First-principles data

orthorhombic CaSn$_2$Pb$_2$S$_5$ (Imm2) was studied in DFT (PBEsol) (remark: doubtful: the cell and its end members may not have kept one structure), where its mixing energy relative to CaPb$_4$S$_5$ and CaSn$_4$S$_5$ in the Immm structure equals 2.649 meV/atom.